DFT results

r2SCAN+D3(BJ) predicts that a sheet of RhPoAt (C2/m) (2 layers) has a CBM depth below vacuum of 4.05 eV. r²SCAN gives a (001) slab of HgRbBr3 (C2/m, monoclinic) (slab thickness = 5.1 Å) a CBM depth below vacuum of 3.66 eV. PBEsol predicts that a (101) thin film of RbIF (thickness ≈ 8 Å, indices referred to the ordered cell, Cs substituted for the outermost Rb) has a CBM depth below vacuum of 2.37 eV. r²SCAN predicts that a (001) slab of inverse perovskite Ba3SiO (slab thickness = 14.8 Å) has a CBM depth below vacuum of 1.33 eV. SCAN gives a (10-10) slab of RhLiS2 (P-3m1, trigonal) (slab thickness = 6.2 Å) a CBM depth below vacuum of 5.37 eV. SG4 gives the (100) surface of InAl2AsSb2 (Imm2) (10.8 Å film) a CBM depth below vacuum of 4.16 eV. rVV10 gives an atomically thin sheet of Sn3TeSe8 (R-3m, rhombohedral) (1L nanosheet) a CBM depth below vacuum of 5.45 eV. HSE06 predicts that a (11-20) slab of AuBa2P (R-3m, rhombohedral) (slab thickness = 13.9 Å) has a CBM depth below vacuum of 2.44 eV. r²SCAN gives a (010) slab of HgTl2Se2 (Pbam, orthorhombic) (slab thickness = 17.1 Å) a CBM depth below vacuum of 4.26 eV. r²SCAN gives an atomically thin sheet of ordered GaTe0.5S0.5 (remark: doubtful) a CBM depth below vacuum of 3.70 eV. PBEsol gives the (10-10) surface of SnSiGe2 (P-3m1) (14.3 Å film, hydrogen-capped) a CBM depth below vacuum of 4.13 eV. TASK gives a (110) slab of AuGeP2 (I-42d, tetragonal) (slab thickness = 7.8 Å) a CBM depth below vacuum of 5.02 eV.